Computed values

bare TiN(100) slab, reaction Ru(EtCp)(NC4H4) → C11H12NRu* + H* (by C-H scission, on the surface's metal atoms; Ru(EtCp)(NC4H4) = (ethylcyclopentadienyl)(pyrrolyl)ruthenium) at a full inhibitor layer of acetic acid (bound by AcOH → C2H3O2* + ½ H2; 5.6 per nm²), 1.78 nm² cell, gas at 10 Pa by transition-state theory on rev-vdW-DF2//r2SCAN+rVV10 (remark: not checked against measurements; from a constrained structure, not a true saddle; its electronic state is in doubt; the final products' energy is unknown; with estimated vibrations) => log10 of the net turnover frequency in s⁻¹ at 150 °C, neglecting competing reactions -49.1, log10 of the net turnover frequency in s⁻¹ at 250 °C, neglecting competing reactions -39.9, log10 of the net turnover frequency in s⁻¹ at 350 °C, neglecting competing reactions -33.6
OH-terminated amorphous HfO$_{2}$ (6.7 OH nm⁻²), (cyclopentadienyl)tris(dimethylamido)hafnium adsorbed on a full inhibitor layer of 1-hexyne (bound by BuCCH + OH* → C6H9* + H2O; 5.0 per nm²), less one molecule per cell,, 1.19 nm² cell, gas at 10 Pa by transition-state theory on rev-vdW-DF2//r2SCAN+rVV10 (remark: not checked against measurements; one patch of a glass that a learned potential made; with estimated vibrations) => log10 θ$_{eq}$ of the intact molecule at 250 °C, neglecting reactions -9.5
W(110)-(2×1)-O (0.5 ML, threefold hollow sites), reaction Hf(NMe2)4 → Hf(NMe2)3* + NMe2* (Hf(NMe2)4 = tetrakis(dimethylamido)hafnium) at a full inhibitor layer of butanethiol (bound by BuSH → C4H9S* + ½ H2; 5.3 per nm²), less one molecule per cell,, 1.70 nm² cell by optB88-vdW//r2SCAN+rVV10 (remark: not checked against measurements; from a constrained structure, not a true saddle; the reference layer relaxed to a lower form) => E$_{TS}$ relative to the separated reactants 2.28 eV, activation energy from the adsorbed state 3.12 eV
clean Ru(0001) surface, reaction [C2H5S]* + Ru(tmm)(CO)3 → [C2H5S]Ru(tmm)(CO)2* + CO (Ru(tmm)(CO)3 = tricarbonyl(trimethylenemethane)ruthenium) at a full inhibitor layer of diethyl disulfide (bound by Et2S2 → 2 C2H5S*; 2.5 per nm²), 1.57 nm² cell, gas at 10 Pa by transition-state theory on optB88-vdW//r2SCAN+rVV10 (remark: not checked against measurements; from a constrained structure, not a true saddle; the final products' energy is unknown; with estimated vibrations) => log10 of the net turnover frequency in s⁻¹ at 150 °C, neglecting competing reactions -32.6, log10 of the net turnover frequency in s⁻¹ at 250 °C, neglecting competing reactions -26.6, log10 of the net turnover frequency in s⁻¹ at 350 °C, neglecting competing reactions -22.5
OH-terminated amorphous SiO$_{2}$ (4.1 OH nm⁻²), reaction O-H* + Ru(tmm)(CO)3 → O-Ru(CO)3(tmm·H)* (Ru(tmm)(CO)3 = tricarbonyl(trimethylenemethane)ruthenium) at a full inhibitor layer of phenol (bound by phenol + OH* → C6H5O* + H2O; 4.1 per nm²), less one molecule per cell,, 1.45 nm² cell, gas at 10 Pa by transition-state theory on r2SCAN+rVV10 (remark: not checked against measurements; from a constrained structure, not a true saddle; one patch of a glass that a learned potential made; the product can fall back, so it assumes a further step that takes 1 s; the slab has a lower form; with estimated vibrations) => log10 of the net turnover frequency in s⁻¹ at 150 °C, neglecting competing reactions -29.2, log10 of the net turnover frequency in s⁻¹ at 250 °C, neglecting competing reactions -26.3, log10 of the net turnover frequency in s⁻¹ at 350 °C, neglecting competing reactions -24.4